First-principles data

formula; system; functional; result
β-ZrF4(100) bearing one additional ZrF4 unit; ligand transfer F* + SiHCl(CH3)2 → Cl* + SiHF(CH3)2, which hands Cl to the added Zr atom (originally bonded to 6 F), cell area 1.54 nm²; r²SCAN+rVV10; "Bader charge of the reacting Zr atom at the transition state 2.83 e; Bader charge of the reacting F atom at the transition state -0.80 e; Bader charge of the reacting Si atom at the transition state 2.90 e; Bader charge of the reacting Cl atom at the transition state -0.65 e"
hydroxylated monoclinic ZrO2(-111) facet bearing 4.5 bridging OH groups per square nanometer; reaction Hf(MeCp)2Me2 → Hf(MeCp)2Me* + Me* (Hf(MeCp)2Me2 = dimethylbis(methylcyclopentadienyl)hafnium), supercell area of 1.33 nm²; r²SCAN+rVV10; "Bader charge of the reacting Zr atom at the transition state 2.64 e; Bader charge of the reacting O atom at the transition state -1.29 e; Bader charge of the reacting Hf atom at the transition state 2.21 e; Bader charge of the reacting C atom at the transition state -0.56 e"